Calculated properties

* HCOOH* → HCO* + OH* on CH₂CHCHCH₂-precovered Mo(110) (1.8 CH₂CHCHCH₂/nm²), surface cell area 1.12 nm²: optB88-vdW//rev-vdW-DF2 (remark: the same calculation in rev-vdW-DF2 missed its lab check on clean surfaces' barriers; the layer has a lower arrangement that the search missed; any barrier to entering the layer is left out) energy of the transition state relative to the gas-phase reactant -1.53 eV